First-principles data

VPtSi (space group F-43m) by DFT-LDA => magnetization M 0.32 Bohr magnetons per atom
CrLi<sub>2</sub>O<sub>2</sub> (space group P-3m1) by revTPSS => magnetization M 0.40 Bohr magnetons per atom
CEuOSi (space group P3m1) by PBE+U => magnetization M 1.58 Bohr magnetons per atom
MnO<sub>8</sub>SnTa<sub>2</sub> (space group C2/m), +2.4% biaxial strain parallel to (100), zero out-of-plane strain by DFT (PBE) => magnetization M 0.42 Bohr magnetons per atom
CoFeP<sub>6</sub>Si<sub>6</sub> (space group P2<sub>1</sub>) by DFT (PBE) => magnetization M 0.07 Bohr magnetons per atom
KNiF3 (space group P4/mmm), at 1.5 GPa by DFT-LDA => magnetization M 0.00 Bohr magnetons per atom
Fe2CoNiB2 (space group Fmm2) by DFT (PBE) => magnetization M 0.84 Bohr magnetons per atom
Cd<sub>2</sub>CoMgO<sub>4</sub> (space group Cm) by DFT (r2SCAN) => magnetization M 0.00 Bohr magnetons per atom